Computed values

RPA@r²SCAN gives Pb$_{2}$SnS$_{2}$I$_{2}$ (C2/m) a ΔE$_{f}$ of -0.69 eV atom⁻¹.
rVV10 predicts that Cu$_{2}$Zr$_{3}$ (I4/mmm) has a ΔE$_{f}$ of -0.11 eV atom⁻¹.
PET-OMat-S (machine-learned potential) gives Al$_{4}$CuSi (R-3m) a ΔE$_{f}$ of -0.05 eV atom⁻¹.
HSE predicts that Co$_{2}$CdMgO$_{4}$ (R3m) (remark: not the ground state; doubtful: it includes the strain energy of another functional's geometry) has a ΔE$_{f}$ of -1.65 eV atom⁻¹.
GGA-PBEsol gives B$_{2}$CTe (I-42d) a ΔE$_{f}$ of 0.44 eV atom⁻¹.
WC predicts that trigonal Ge1 I6 Sb1 Tl1 (P312) has a ΔE$_{f}$ of -0.57 eV atom⁻¹.
SCAN predicts that InCo$_{2}$Ge$_{2}$ (P-3m1) has a ΔE$_{f}$ of -0.01 eV atom⁻¹.
As measured, Ni3As2O8 (phase not stated) has a formation enthalpy of -1849.3 kJ/mol, or -1.4744 eV/atom (298.15 K). GGA-PBEsol gives Ni$_{3}$As$_{2}$O$_{8}$ (P-1) a ΔE$_{f}$ of -0.94 eV atom⁻¹.
HSE gives Ti$_{3}$TaC$_{2}$N$_{2}$ (P3m1) (remark: doubtful: it includes the strain energy of another functional's geometry) a ΔE$_{f}$ of -1.00 eV atom⁻¹.
r²SCAN predicts that Zn$_{4}$PbTe$_{5}$ (Imm2) has a ΔE$_{f}$ of -0.47 eV atom⁻¹.
r²SCAN predicts that WSi$_{3}$C$_{4}$ (Amm2) has a ΔE$_{f}$ of 0.12 eV atom⁻¹.
SevenNet-0 (machine-learned potential) predicts that MgYIr2Ga2 (P-3m1) has a ΔE$_{f}$ of -0.65 eV atom⁻¹.